fluorite-type tin dioxide
functional: LAK
formation energy per atom: -1.74 eV per atom
measured: SnO2 (P42/mnm): formation enthalpy -570 kJ/mol, or -1.97 eV/atom

AgZnPO4 (space group I-4)
functional: PBEsol
formation energy per atom: -1.64 eV per atom

LaAuTe2 (space group Pnnm)
functional: BEEF-vdW
formation energy per atom: -1.00 eV per atom

OsPdAs (space group F-43m, no. 216)
functional: r2SCAN+SOC
formation energy per atom: 0.14 eV per atom

half-Heusler TaIrGe
functional: PET-MAD-S 1.6 (machine-learned potential)
formation energy per atom: -0.67 eV per atom

Ba3As2 (barium arsenide) (space group P-3m1, no. 164)
functional: WC
formation energy per atom: -1.20 eV per atom

BSe (space group R-3m)
functional: optPBE-vdW
formation energy per atom: -0.16 eV per atom

Al4PAs2Sb (space group I-42m, no. 121)
functional: r2SCAN+SOC
formation energy per atom: -0.55 eV per atom

KLaGe2O6 (space group Imm2, no. 44)
functional: r2SCAN
formation energy per atom: -2.28 eV per atom

Hf2TiTe6 (space group C2/m, no. 12)
functional: BEEF-vdW
formation energy per atom: -0.75 eV per atom

RuRh3Al4 (space group P4/mmm)
functional: r2SCAN
formation energy per atom: -1.09 eV per atom

PbGeSi4 (space group P3m1, no. 156)
functional: PBEsol
formation energy per atom: 0.23 eV per atom